DFT results

compound  space group  system  method  remark  ²⁹Si isotropic hyperfine coupling constant [MHz]  ²⁹Si dipolar hyperfine coupling T (A∥ = a$_{iso}$ + 2T) [MHz]
elemental silicon  -  complex of a substitutional nitrogen atom and a substitutional tin atom, charge 0, spin 1/2, about C3v symmetry, nucleus: Si with 4 Si at 2.35 to 2.36 Å, 7.78 Å from the atom with the most spin, mean of 3 alike  PBEsol on HSE06 geometries  the isotropic part lacks core polarization  -6.65  -0.61
β-Si3N4  P63/m  Cr on Si's site, charge -1, spin 3/2, about Cs symmetry, nucleus: Si with 4 N at 1.68 to 1.76 Å, 3.0 Å from the atom with the most spin, mean of 2 alike  PBEsol on HSE06 geometries  the isotropic part lacks core polarization  -6.79  -0.75
4H-carborundum  -  complex of phosphorus substituting for carbon and the hydrogen interstitial, 4H polytype, charge +1, spin 1/2, on the hexagonal site of C, about Cs symmetry, nucleus: Si with 3 C at 1.85 Å and 1 P at 2.15 Å, 2.48 Å from the atom with the most spin, mean of 2 alike  DFT-HSE06  this charge is never the stable one; the isotropic part lacks core polarization  -26.2  -3.08
α-quartz silicon(IV) oxide  P3$_2$21  complex of carbon substituting for silicon and germanium substituting for silicon, charge -1, spin 1/2, about C1 symmetry, nucleus: Si with 4 O at 1.58 to 1.63 Å, 3.25 Å from the atom with the most spin  DD-PBE0 on HSE06 geometries  this charge is never the stable one; the isotropic part lacks core polarization  -25.5  -1.39
Si2N2O  Cmc21  C on N's site next to a vacancy of O, charge +2, spin 1/2, about C1 symmetry, nucleus: Si with 1 O at 1.62 Å and 3 N at 1.71 to 1.74 Å, 4.46 Å from the atom with the most spin  PBEsol on HSE06 geometries  the isotropic part lacks core polarization  -6.28  -0.85